Simulation summary

| formula | symmetry | case | method | remark | interstitial C–vacancy binding energy without zero-point correction (positive = attractive) [eV] | trapping energy of interstitial carbon at the vacancy (positive if trapping is favourable, including r2SCAN zero-point energy) [eV] |
|---|---|---|---|---|---|---|
| tetragonal Ta4N5 | I4/m | carbon trapped by the tantalum vacancy, C with 1 N in its coordination shell, host N pushed out of the lattice sites | PBEsol on rescaled r²SCAN geometries | not checked against measurements; a site further from the vacancy may bind it more | 0.38 | 0.36 |
| cubic nickel disilicide | Fm-3m | carbon trapped by the nickel vacancy, nearest neighbors of C: 4 Si | PBEsol on rescaled r²SCAN geometries | not checked against measurements | 1.50 | 1.50 |
| hexagonal titanium diboride | P6/mmm | carbon trapped by the boron vacancy, nearest neighbors of C: 3 B | r²SCAN+rVV10 on rescaled r²SCAN geometries | not checked against measurements | 8.07 | 8.11 |
| cubic tungsten | Pm-3n | one carbon atom captured by a single vacancy, energetically preferred W site, 6 W in the coordination shell of C | r²SCAN+rVV10 on rescaled r²SCAN geometries | not checked against measurements | 1.91 | 1.94 |
| hexagonal pentatitanium trisilicide | P63/mcm | carbon trapped by the silicon vacancy, nearest neighbors of C: 6 Ti | r²SCAN+rVV10 on rescaled r²SCAN geometries | not checked against measurements | 0.27 | 0.28 |